## an O vacancy near the interface of SiO2 on Si3N4 (model 2), 1.3 Å into the amorphous SiO2 from interface 1, at a site bonded to 2 Si
TASK results
remark: one site in one model; shallow levels aren't counted; includes a wider rearrangement of the stack
equilibrium trap charge state with E_F at E_v of a-Si3N4: 0.00 e
stable charge state with the Fermi level at the conduction band minimum of a-Si3N4: -2 e

## near-interface nitrogen vacancy in a-Al2O3/a-Si3N4, 3-coordinated site (all Si) in amorphous Si3N4, 1.2 Å away from interface 2
HISS results
remark: one site in one model; shallow levels aren't counted; the defect moves or rebonds away from this site
equilibrium trap charge state with E_F at E_v of a-Si3N4: 1 e
stable charge state with the Fermi level at the conduction band minimum of a-Si3N4: -1 e